Computed values

We ran transition-state theory on ωB97M-V//r²SCAN+rVV10 on the reaction O-H* + Ru(dmbd)(CO)3 → O-Ru(CO)3(dmbd·H)* (Ru(dmbd)(CO)3 = tricarbonyl(2,3-dimethylbutadiene)ruthenium) at a full inhibitor layer of acetic acid (bound by AcOH + OH* → C2H3O2* + H2O; 3.4 per nm²) on amorphous SiO$_2$ with 4.1×10¹⁴ OH/cm² (A = 1.45 nm², P = 10 Pa) (remark: not checked against measurements; one patch of a glass that a learned potential made; the slab has a lower form; with estimated vibrations) and found that its log10(net TOF / s⁻¹) at 150 °C, without competing reactions is -24.2, its log10(net TOF / s⁻¹) at 250 °C, without competing reactions is -19.7 and its log10(net TOF / s⁻¹) at 350 °C, without competing reactions is -16.6.